Computed values

Crystal, Symmetry, System, Method, Remark, Result, expt.
InScTe2, "P-3m1, no. 164", -, HSE, -, electronic DOS in a window of about ±0.2 eV centered on the Fermi energy 0.080 states/eV per atom, -
AlFe2Hf, "P4/mmm, no. 123", "33% unlike-species pairs, P4/mmm ordering", TM, doubtful: it includes the strain energy of another functional's geometry, energy relative to the ordered Fm-3m structure 71.46 meV atom⁻¹, -
NpH2, Fm-3m, +1.6% biaxial strain in the (001) plane, GGA-PBEsol, not the ground state, ρ 11.62 g/cm3; mean NN distance 2.231 Å; d_min(Np–first shell) 2.231 Å; longest Np bond length in the first coordination shell 2.231 Å; out-of-plane strain ε_⊥ for the (001) orientation -2.682 %, "unstrained NpH2 (fluorite, Fm-3m): density 10.41 g/cm³"
Ti2CN, C2/m, -, r²SCAN, -, volume per atom 9.8 Å3/atom, -
NbAg3, Fm-3m, -, MACE-MPA-0 (machine-learned potential), -, volume per atom 18.3 Å3/atom, -
CdCr2O6V, "R3, no. 146", "75% unlike-species pairs, R3 ordering", PET-OMat-S (machine-learned potential), -, volume per atom 11.0 Å3/atom, -
Ca4N2Se, "Cmcm, no. 63", under an applied pressure of 20 GPa, HSE, -, volume per atom 16.3 Å3/atom, -
C14H14N4O6, "P-1, no. 2", -, r2SCAN+D3(BJ), -, lowest optical phonon frequency at Γ (imaginary shown as negative) 46.73 cm⁻¹, -